Simulation summary

Task: estimate the SevenNet-0 (machine-learned potential) result for Mn2FeHf3Sb6 (P-31m).
Answer: ΔE_f -0.3 eV atom⁻¹

Q: What does MS0 give for cubic GaIrRhTi (F-43m)?
A: The ΔE_f is -0.9 eV atom⁻¹.

Q: What does PET-OMat-S (machine-learned potential) give for orthorhombic NiSbTe (Pmn2₁)?
A: The ΔE_f is -0.2 eV atom⁻¹.

Task: estimate the DFT-PBEsol result for monoclinic Ca₃Mg₃N₄ (C2).
Answer: ΔE_f -0.8 eV atom⁻¹

Task: estimate the r2SCAN+rVV10 result for monoclinic AlSSeTl (Pm) (remark: doubtful: it includes the strain energy of another functional's geometry).
Answer: ΔE_f -0.6 eV atom⁻¹

Q: What does optB86b-vdW give for trigonal AsGa₅InP₅ (P3m1) (remark: doubtful: it includes the strain energy of another functional's geometry)?
A: The ΔE_f is -0.3 eV atom⁻¹.

Q: What does vdW-DF2 give for BaSrAsBr (R3m)?
A: The ΔE_f is -1.8 eV atom⁻¹.

Task: estimate the PET-OMAD-S (machine-learned potential) result for hexagonal HgN₂W (P6₃/mmc).
Answer: ΔE_f 0.0 eV atom⁻¹

Task: estimate the MACE-MPA-0 (machine-learned potential) result for cubic Nb₂TiV (F-43m).
Answer: ΔE_f 0.1 eV atom⁻¹

Task: estimate the DFT-PBEsol result for trigonal IrLaSr (P3m1).
Answer: ΔE_f -0.3 eV atom⁻¹

Task: estimate the DFT-PBEsol result for tetragonal In₂NaSbTe₂ (I-4m2).
Answer: ΔE_f -0.3 eV atom⁻¹

Q: What does SevenNet-l3i5 (machine-learned potential) give for tetragonal Au₂CuIn₂Pd (P-4m2)?
A: The ΔE_f is -0.1 eV atom⁻¹.

Q: What does DFT-r2SCAN give for rhombohedral ordered Sn₀.₃Ge₀.₇ (R3m)?
A: The ΔE_f is 0.1 eV atom⁻¹.

Q: What does PET-MAD-S 1.6 (machine-learned potential) give for tetragonal BaSrZn (P4/mmm)?
A: The ΔE_f is -0.1 eV atom⁻¹.

Task: estimate the DFT-PBEsol result for orthorhombic BeHg₄STe₄ (Imm2).
Answer: ΔE_f -0.2 eV atom⁻¹

Task: estimate the DFT-PBEsol result for rhombohedral KSbTe₂ (R3m).
Answer: ΔE_f -0.5 eV atom⁻¹

Q: What does AM05 give for tetragonal AuMg₄Rh (P4/mmm) (remark: doubtful: it includes the strain energy of another functional's geometry)?
A: The ΔE_f is -0.4 eV atom⁻¹.

Q: What does DFT-r2SCAN give for FrKF2 (R-3m)?
A: The ΔE_f is -2.8 eV atom⁻¹.

Task: estimate the DFT-r2SCAN result for monoclinic RbSe₄TeTl (Cm).
Answer: ΔE_f -0.5 eV atom⁻¹

Task: estimate the MS0 result for rhombohedral AgTe₂Y (R3m).
Answer: ΔE_f -0.8 eV atom⁻¹

Q: What does DFT-HSE06 give for tetragonal Ir₂NiZr (P4/mmm)?
A: The ΔE_f is -0.7 eV atom⁻¹.

Task: estimate the DFT-PBEsol result for orthorhombic ordered Cd₀.₅Hg₀.₂₅Mg₀.₂₅Te (Pmm2).
Answer: ΔE_f -0.4 eV atom⁻¹

Task: estimate the DFT-PBEsol result for tetragonal AlK₂Te₄Tl (I-42m).
Answer: ΔE_f -0.6 eV atom⁻¹

Task: estimate the DFT-HSE06 result for orthorhombic HV₂ (C222).
Answer: ΔE_f -0.2 eV atom⁻¹

Task: estimate the vdW-DF-C09 result for tetragonal BaGa₄Zn₃ (P4/mmm).
Answer: ΔE_f -0.3 eV atom⁻¹

Q: What does PET-OMAD-S (machine-learned potential) give for CaIr2SiGe (I4mm)?
A: The ΔE_f is -0.8 eV atom⁻¹.

Task: estimate the WC result for tetragonal ordered Al₂Sb₀.₅As₀.₅Bi (I-4).
Answer: ΔE_f -0.1 eV atom⁻¹

Q: What does DFT-r2SCAN give for tetragonal LuO₈TaTi₂ (I-4m2)?
A: The ΔE_f is -3.3 eV atom⁻¹.

Q: What does DFT-r2SCAN give for monoclinic ordered LaAl₀.₇₅Ga₀.₂₅ (Cm)?
A: The ΔE_f is -0.5 eV atom⁻¹.

Q: What does DFT-PBEsol give for monoclinic BrCl₃KNa₂Tl (Pm)?
A: The ΔE_f is -1.6 eV atom⁻¹.

Q: What does PET-OMat-S (machine-learned potential) give for orthorhombic ordered Mg₀.₂Cd₀.₈S (Imm2)?
A: The ΔE_f is -0.8 eV atom⁻¹.

Task: estimate the rev-vdW-DF2 result for monoclinic GaInNSb (Pm) (remark: doubtful: it includes the strain energy of another functional's geometry).
Answer: ΔE_f 0.1 eV atom⁻¹